{"formula": "bare Ta(110) substrate", "case": "ordered monolayer of the thiol C6HF5S (R-SH → RS* + ½ H2, R = pentafluorophenyl), packing density 4.35 molecules/nm², 2 per supercell", "xc": "BEEF-vdW on rev-vdW-DF2 geometries", "remark": "not checked against measurements", "reaction energy per molecule (from the uncoated surface and the gas, negative if favourable) [eV]": -2.62, "work function of the uncoated surface [eV]": 5.01}
{"formula": "bare W(110) substrate", "case": "ordered monolayer of the carboxylic acid C7HF5O2 (R-COOH → RCOO* + ½ H2, R = pentafluorophenyl), packing density 4.04 molecules/nm², 2 per supercell", "xc": "rev-vdW-DF2", "remark": "not checked against measurements", "reaction energy per molecule (from the uncoated surface and the gas, negative if favourable) [eV]": -2.65, "reaction energy per area (from the uncoated surface and the gas, negative if favourable) [eV/nm²]": -10.7, "work function of the uncoated surface [eV]": 5.07}
{"formula": "bare TiO2(110) in the rutile structure", "case": "ordered monolayer of the carboxylic acid C13H23F3O2 (R-COOH → RCOO* + H*, R = 12,12,12-trifluorododecyl, H* on a surface anion), packing density 3.92 molecules/nm², 3 per supercell", "xc": "optB88-vdW on rev-vdW-DF2 geometries", "remark": "not checked against measurements; sensitive to the slab's thickness; not every molecule is bonded to the surface; protons moved, so the layer isn't quite the equation's product", "reaction energy per molecule (from the uncoated surface and the gas, negative if favourable) [eV]": -2.91}
{"formula": "bare Au(111) substrate", "case": "ordered monolayer of C6H6O (R-OH → RO* + ½ H2, R = phenyl), packing density 4.58 molecules/nm², 2 per supercell", "xc": "rev-vdW-DF2", "remark": "not checked against measurements; without the herringbone reconstruction", "reaction energy per molecule (from the uncoated surface and the gas, negative if favourable) [eV]": 0.45, "reaction energy per area (from the uncoated surface and the gas, negative if favourable) [eV/nm²]": 2.1, "work function of the uncoated surface [eV]": 5.48}
{"formula": "bare Rh(111)", "case": "ordered monolayer of the thiol C12H10S (R-SH → RS* + ½ H2, R = biphenyl-4-yl), 3.22 molecules per nm², 1 per cell", "xc": "rev-vdW-DF2", "remark": "not checked against measurements", "reaction energy per molecule (from the uncoated surface and the gas, negative if favourable) [eV]": -2.61, "reaction energy per area (from the uncoated surface and the gas, negative if favourable) [eV/nm²]": -8.4, "work function of the uncoated surface [eV]": 5.46}
{"formula": "bare Pt(111) substrate", "case": "ordered monolayer of the alcohol C8H18O (R-OH → RO* + ½ H2, R = octyl), packing density 3.75 molecules/nm², 1 per supercell", "xc": "BEEF-vdW on rev-vdW-DF2 geometries", "remark": "not checked against measurements", "reaction energy per molecule (from the uncoated surface and the gas, negative if favourable) [eV]": 0.13, "work function of the uncoated surface [eV]": 5.92}
{"formula": "pristine (1-102) face of the α polymorph of Al2O3", "case": "ordered monolayer of the amine C10H6F17N (R-NH2 → RNH2*, R = 1H,1H,2H,2H-perfluorodecyl), packing density 2.05 molecules/nm², 1 per supercell", "xc": "optB88-vdW on rev-vdW-DF2 geometries", "remark": "not checked against measurements", "reaction energy per molecule (from the uncoated surface and the gas, negative if favourable) [eV]": -3.03}
{"formula": "clean TiC(100) surface", "case": "ordered monolayer of the thiol C6H6S (R-SH → RS* + ½ H2, R = phenyl), packing density 3.57 molecules/nm², 1 per supercell", "xc": "optB88-vdW on rev-vdW-DF2 geometries", "remark": "not checked against measurements", "reaction energy per molecule (from the uncoated surface and the gas, negative if favourable) [eV]": -1.21}
{"formula": "bare Mo(110) substrate", "case": "ordered monolayer of the thiol C7H8S (R-SH → RS* + ½ H2, R = benzyl), packing density 4.09 molecules/nm², 2 per supercell", "xc": "optB88-vdW on rev-vdW-DF2 geometries", "remark": "not checked against measurements", "reaction energy per molecule (from the uncoated surface and the gas, negative if favourable) [eV]": -2.98}
{"formula": "clean AlN(10-10) surface", "case": "ordered monolayer of the phosphonic acid C11H26NO3P (R-PO(OH)2 → RPO3H* + H*, R = 11-aminoundecyl, H* on a surface anion), packing density 2.59 molecules/nm², 2 per supercell", "xc": "BEEF-vdW on rev-vdW-DF2 geometries", "remark": "not checked against measurements; protons moved, so the layer isn't quite the equation's product", "reaction energy per molecule (from the uncoated surface and the gas, negative if favourable) [eV]": -6.89}
{"formula": "bare Nb(110) substrate", "case": "ordered monolayer of the thiol C6H6S (R-SH → RS* + ½ H2, R = phenyl), packing density 5.21 molecules/nm², 2 per supercell", "xc": "BEEF-vdW on rev-vdW-DF2 geometries", "remark": "not checked against measurements", "reaction energy per molecule (from the uncoated surface and the gas, negative if favourable) [eV]": -2.32, "work function of the uncoated surface [eV]": 4.69}
{"formula": "bare MgO(100)", "case": "ordered monolayer of the carboxylic acid C11H5F17O2 (R-COOH → RCOO* + H*, R = 1H,1H,2H,2H-perfluorodecyl, H* on a surface anion), 3.79 molecules per nm², 2 per cell", "xc": "optB88-vdW on rev-vdW-DF2 geometries", "remark": "not checked against measurements", "reaction energy per molecule (from the uncoated surface and the gas, negative if favourable) [eV]": -2.64}
{"formula": "clean NiAl(110) surface", "case": "ordered monolayer of the thiol C12H26S (R-SH → RS* + ½ H2, R = dodecyl), packing density 4.33 molecules/nm², 1 per supercell", "xc": "optB88-vdW on rev-vdW-DF2 geometries", "remark": "not checked against measurements", "reaction energy per molecule (from the uncoated surface and the gas, negative if favourable) [eV]": -2.46}
{"formula": "bare Ir(111)", "case": "ordered monolayer of the phosphonic acid C8H19O3P (R-PO(OH)2 → RPO3* + H2, R = octyl), 4.49 molecules per nm², 2 per cell", "xc": "rev-vdW-DF2", "remark": "not checked against measurements; a thicker slab probably binds a little more strongly", "reaction energy per molecule (from the uncoated surface and the gas, negative if favourable) [eV]": -1.51, "reaction energy per area (from the uncoated surface and the gas, negative if favourable) [eV/nm²]": -6.8}
{"formula": "uncovered (0001) surface of the hexagonal phase of La2O3", "case": "ordered monolayer of the phosphonic acid C18H39O3P (R-PO(OH)2 → RPO3H* + H*, R = octadecyl, H* on a surface anion), packing density 3.74 molecules/nm², 2 per supercell", "xc": "rev-vdW-DF2", "remark": "not checked against measurements; protons moved, so the layer isn't quite the equation's product; includes a rearrangement of the surface", "reaction energy per molecule (from the uncoated surface and the gas, negative if favourable) [eV]": -4.86, "reaction energy per area (from the uncoated surface and the gas, negative if favourable) [eV/nm²]": -18.2}
{"formula": "clean TiN(100) surface", "case": "ordered monolayer of the carboxylic acid C7H5F9O2 (R-COOH → RCOO* + ½ H2, R = 1H,1H,2H,2H-perfluorohexyl), packing density 2.8 molecules/nm², 1 per supercell", "xc": "BEEF-vdW on rev-vdW-DF2 geometries", "remark": "not checked against measurements", "reaction energy per molecule (from the uncoated surface and the gas, negative if favourable) [eV]": -2.47, "work function of the uncoated surface [eV]": 3.15}
{"formula": "bare rutile SnO2(110)", "case": "ordered monolayer of the carboxylic acid C12H25NO2 (R-COOH → RCOO* + H*, R = 11-aminoundecyl, H* on a surface anion), 3.11 molecules per nm², 2 per cell", "xc": "rev-vdW-DF2", "remark": "not checked against measurements; sensitive to the slab's thickness", "reaction energy per molecule (from the uncoated surface and the gas, negative if favourable) [eV]": -3.22, "reaction energy per area (from the uncoated surface and the gas, negative if favourable) [eV/nm²]": -10.0}
{"formula": "bare rutile GeO2(110)", "case": "ordered monolayer of the phosphonic acid C12H27O3P (R-PO(OH)2 → RPO3H* + H*, R = dodecyl, H* on a surface anion), 2.8 molecules per nm², 1 per cell", "xc": "optB88-vdW on rev-vdW-DF2 geometries", "remark": "not checked against measurements; sensitive to the slab's thickness", "reaction energy per molecule (from the uncoated surface and the gas, negative if favourable) [eV]": -4.36}
{"formula": "bare tetragonal SrTiO3(001), TiO2-ended", "case": "ordered monolayer of the thiol C8H18S (R-SH → RS* + H*, R = octyl, H* on a surface anion), packing density 4.95 molecules/nm², 3 per supercell", "xc": "r²SCAN+rVV10 on rev-vdW-DF2 geometries", "remark": "not checked against measurements; protons moved, so the layer isn't quite the equation's product", "reaction energy per molecule (from the uncoated surface and the gas, negative if favourable) [eV]": -1.78}
{"formula": "bare (001)-oriented monoclinic HfO2 surface", "case": "ordered monolayer of the carboxylic acid C13H23F3O2 (R-COOH → RCOO* + H*, R = 12,12,12-trifluorododecyl, H* on a surface anion), packing density 2.53 molecules/nm², 2 per supercell", "xc": "r²SCAN+rVV10 on rev-vdW-DF2 geometries", "remark": "not checked against measurements; the surface may rebuild to a lower form; includes a rearrangement of the surface", "reaction energy per molecule (from the uncoated surface and the gas, negative if favourable) [eV]": -3.82}
{"formula": "bare Ag(111) substrate", "case": "ordered monolayer of the thiol C7H8S (R-SH → RS* + ½ H2, R = benzyl), packing density 3.47 molecules/nm², 1 per supercell", "xc": "optB88-vdW on rev-vdW-DF2 geometries", "remark": "not checked against measurements; without the metal adatoms that real thiolates bind", "reaction energy per molecule (from the uncoated surface and the gas, negative if favourable) [eV]": -1.16}
{"formula": "bare Cu(110) substrate", "case": "ordered monolayer of the amine C8H19N (R-NH2 → RNH2*, R = octyl), packing density 3.72 molecules/nm², 1 per supercell", "xc": "optB88-vdW on rev-vdW-DF2 geometries", "remark": "not checked against measurements; a thicker slab binds a little more weakly", "reaction energy per molecule (from the uncoated surface and the gas, negative if favourable) [eV]": -1.73}
{"formula": "α-quartz SiO2(10-10) with 7.6 vicinal silanols per nm²", "case": "ordered monolayer of the aminosilane C10H17NSi (O-H* + R-SiMe2(NMe2) → O-SiMe2R* + HNMe2, R = phenyl), packing density 2.55 molecules/nm², 2 per supercell", "xc": "optB88-vdW on rev-vdW-DF2 geometries", "remark": "not checked against measurements", "reaction energy per molecule (from the uncoated surface and the gas, negative if favourable) [eV]": -1.07}
{"formula": "bare (-111)-oriented monoclinic ZrO2 surface", "case": "ordered monolayer of C6H6O (R-OH → RO* + H*, R = phenyl, H* on a surface anion), packing density 4.51 molecules/nm², 2 per supercell", "xc": "optB88-vdW on rev-vdW-DF2 geometries", "remark": "not checked against measurements", "reaction energy per molecule (from the uncoated surface and the gas, negative if favourable) [eV]": -1.71}
{"formula": "clean RuAl(110) surface", "case": "ordered monolayer of the phosphonic acid C8H19O3P (R-PO(OH)2 → RPO3H* + ½ H2, R = octyl), packing density 3.99 molecules/nm², 1 per supercell", "xc": "r²SCAN+rVV10 on rev-vdW-DF2 geometries", "remark": "not checked against measurements; r2SCAN+rVV10's magnetism here may be an artefact", "reaction energy per molecule (from the uncoated surface and the gas, negative if favourable) [eV]": -2.65, "work function of the uncoated surface [eV]": 4.80}
{"formula": "bare Re(0001)", "case": "ordered monolayer of the phosphonic acid C12H27O3P (R-PO(OH)2 → RPO3H* + ½ H2, R = dodecyl), 3.81 molecules per nm², 1 per cell", "xc": "r²SCAN+rVV10 on rev-vdW-DF2 geometries", "remark": "not checked against measurements", "reaction energy per molecule (from the uncoated surface and the gas, negative if favourable) [eV]": -3.42, "work function of the uncoated surface [eV]": 5.18}
{"formula": "bare Ru(10-10) substrate", "case": "ordered monolayer of the amine C4H11N (R-NH2 → RNH2*, R = butyl), packing density 3.49 molecules/nm², 2 per supercell", "xc": "r²SCAN+rVV10 on rev-vdW-DF2 geometries", "remark": "not checked against measurements", "reaction energy per molecule (from the uncoated surface and the gas, negative if favourable) [eV]": -1.74, "work function of the uncoated surface [eV]": 4.83}
{"formula": "bare Pd(111) substrate", "case": "ordered monolayer of the amine C8H19N (R-NH2 → RNH2*, R = octyl), packing density 3.81 molecules/nm², 1 per supercell", "xc": "rev-vdW-DF2", "remark": "not checked against measurements; r2SCAN+rVV10's magnetism here may be an artefact", "reaction energy per molecule (from the uncoated surface and the gas, negative if favourable) [eV]": -1.59, "reaction energy per area (from the uncoated surface and the gas, negative if favourable) [eV/nm²]": -6.1, "work function of the uncoated surface [eV]": 5.60}
{"formula": "bare Al(111) substrate", "case": "ordered monolayer of the phosphonic acid C18H39O3P (R-PO(OH)2 → RPO3H* + ½ H2, R = octadecyl), packing density 4.84 molecules/nm², 1 per supercell", "xc": "r²SCAN+rVV10 on rev-vdW-DF2 geometries", "remark": "not checked against measurements; a thicker slab binds a little more weakly", "reaction energy per molecule (from the uncoated surface and the gas, negative if favourable) [eV]": -3.93}
{"formula": "clean GaN(10-10) surface", "case": "ordered monolayer of the phosphonic acid C7H9O3P (R-PO(OH)2 → RPO3H* + H*, R = benzyl, H* on a surface anion), packing density 4.06 molecules/nm², 2 per supercell", "xc": "r²SCAN+rVV10 on rev-vdW-DF2 geometries", "remark": "not checked against measurements; protons moved, so the layer isn't quite the equation's product", "reaction energy per molecule (from the uncoated surface and the gas, negative if favourable) [eV]": -4.95}
{"formula": "clean RuO2(110) surface", "case": "ordered monolayer of the carboxylic acid C9H18O2 (R-COOH → RCOO* + H*, R = octyl, H* on a surface anion), packing density 5.1 molecules/nm², 2 per supercell", "xc": "BEEF-vdW on rev-vdW-DF2 geometries", "remark": "not checked against measurements; r2SCAN+rVV10's magnetism here may be an artefact; not every molecule is bonded to the surface; protons moved, so the layer isn't quite the equation's product; without spin, though the layer may be magnetic", "reaction energy per molecule (from the uncoated surface and the gas, negative if favourable) [eV]": -1.93}
{"formula": "bare Ni(111) substrate", "case": "ordered monolayer of the alkyne C12H5F17 (R-C≡CH → RCC* + ½ H2, R = 1H,1H,2H,2H-perfluorodecyl), packing density 3.21 molecules/nm², 1 per supercell", "xc": "rev-vdW-DF2", "remark": "not checked against measurements", "reaction energy per molecule (from the uncoated surface and the gas, negative if favourable) [eV]": -2.61, "reaction energy per area (from the uncoated surface and the gas, negative if favourable) [eV/nm²]": -8.4, "work function of the uncoated surface [eV]": 5.38}